First-principles data

loss of one H atom from adsorbed Si2H6 to the Mo(110) surface, leaving SiH3SiH2* and H*, at a (CH3)3CN precoverage of 2.9 per nm², 1.75 nm² cell by r2SCAN+rVV10//rev-vdW-DF2 (remark: not checked against measurements; it may split as it lands; an adsorbed state may be short-lived) -> energy of reaction with all species adsorbed separately -3.10 eV
SiH3* ⟶ SiH2* + H* at the Si-terminated (011) facet of RhSi (MnP structure type, lattice constants b < a < c) by RPBE//rev-vdW-DF2 (remark: not checked against measurements) -> energy of reaction with all species adsorbed separately -0.10 eV
dissociation of adsorbed CH2NH2 into adsorbed CH2NH and H on Co(0001) by optB88-vdW//rev-vdW-DF2 (remark: not checked against measurements) -> energy of reaction with all species adsorbed separately -0.20 eV
amorphous Al2O3 with 7.2 OH per nm², reaction O-H* + Hf(NMe2)4 → O-Hf(NMe2)3* + HNMe2 (Hf(NMe2)4 = tetrakis(dimethylamido)hafnium) at a full inhibitor layer of acetic acid (bound by AcOH + OH* → C2H3O2* + H2O; 5.4 per nm²), less one molecule per cell,, 1.11 nm² cell by r2SCAN+rVV10 (remark: not checked against measurements; one patch of a glass that a learned potential made; the reference layer relaxed to a lower form; the slab has a lower form) -> reaction energy between isolated reactants and isolated products 0.21 eV
the reaction CHCH2CCCHCHC* + O* → CHCHCCCHCHC* + OH* on Ir(211) by rev-vdW-DF2 (remark: not checked against measurements) -> energy of reaction with all species adsorbed separately -0.03 eV
bare copper(111), reaction RuO4 → RuO3* + O* at a full inhibitor layer of 2,2,6,6-tetramethyl-3,5-heptanedione (enol) (bound by Hthd → C11H19O2* + ½ H2; 1.3 per nm²), 1.48 nm² cell by optB88-vdW//r2SCAN+rVV10 (remark: not checked against measurements; the inhibitors move aside, over an unknown barrier) -> ΔE_rxn (separated reactants → adsorbed products) -2.62 eV
the reaction H2* + F* → HF* + H* on Si-terminated tetragonal WSi2(112) by RPBE//rev-vdW-DF2 (remark: not checked against measurements) -> energy of reaction with all species adsorbed separately 0.96 eV
bare tungsten(110), reaction [C5H4N]* + HfCp2Me2 → Me* + [C5H4N]Hf(C5H5)2Me* (HfCp2Me2 = bis(cyclopentadienyl)dimethylhafnium) at a full inhibitor layer of pyridine (bound by pyridine → C5H4N* + ½ H2; 4.7 per nm²), 1.48 nm² cell by r2SCAN+rVV10 (remark: not checked against measurements) -> ΔE_rxn (separated reactants → adsorbed products) 1.39 eV